PBEsol run on K₃TaNb₂O₉ (P4mm) finished: mean electron effective mass = 0.40 m_e
rev-vdW-DF2 run on Ge2Al2Te5 (P-3m1), +2.4% biaxial strain in the (0001) plane finished: lattice constant a = 4.203 Å, lattice constant c = 16.51 Å, density = 5.505 g/cm³, mean distance to the nearest neighbour = 2.885 Å, shortest distance from Te to its first shell of neighbours = 2.764 Å, longest distance from Te to its first shell of neighbours = 3.043 Å
PBE run on LiAgF₂ (R3̄m), uniaxial strain ε = -1% along [11̄00] finished: mean transverse strain = 0.221 %
vdW-DF-cx run on PbGeO₂ (P4/nmm) finished: volume = 17.2 Å³/atom
PBEsol run on Al₂CS (R3m), uniaxial strain ε = -0.5% along [11̄00] finished: energy relative to the unstrained cell = 0.226 meV/atom, uniaxial stress, positive in tension = -0.945 GPa
PBE run on KPdIn (F4̄3m) finished: volume = 29.1 Å³/atom
revPBE run on Ga₂Al₂SnO₈ (C2/m), uniaxial strain ε = +1% along [001] finished: mean electron effective mass = 0.31 m_e
PBEsol run on cobalt aluminide (CoAl) (R3̄m), antiferromagnetic order between adjacent (112̄0) planes finished: density of states within about 0.4 eV of the Fermi level = 1.046 states/eV per atom, largest spin moment on one atom = 0.000 μB, energy relative to the ferromagnetic start = 10.85 meV per Co atom